DFT results

spinel CdCr2S4 (space group Fd-3m) (on the r2SCAN structure) was studied in HISS, where its computed energy band gap equals 2.49 eV. In the lab, it shows an optical gap of 1.57 eV (spinel, absorption edge).

monoclinic PbAg$_{7}$P$_{3}$S$_{12}$ (space group P2$_{1}$/c, no. 14) was studied in vdW-DF-cx, where its formation energy equals -0.22 eV per atom.